Simulation summary

Crystal; Space group; Functional; Remark; Enthalpy of formation [eV/atom]
Pd₇Sb; Fm3̄m; SOGGA; -; -0.26
Pb₂BiInS₅; Cmc2₁; HSE; -; -0.53
AgAs; P-3m1; rMS-RPBEl; -; 0.17
PdRh₂; I4/mmm; PET-OMat-S (machine-learned potential); -; 0.05
ScV₃O₆; R3; GGA-PBEsol; -; -2.60
Cs₂LiRhCl₆; P3̄m1; PET-OMAD-S (machine-learned potential); -; -1.54
YGa3N4; Pmm2; r²SCAN; -; -0.79
LuPtGe₃; I4mm; PET-OMat-S (machine-learned potential); -; -0.47
RhAu2Zn4; I4/mmm; HSE; doubtful: it includes the strain energy of another functional's geometry; -0.36
zinc silicon nitride (ZnSiN₂); R3̄m; PBEsol+D3(BJ); doubtful: it includes the strain energy of another functional's geometry; -0.59
CaAuAl₆; P4/mmm; LAK; -; -0.27
ScNaSe₂; R3m; GGA-PBEsol; -; -1.49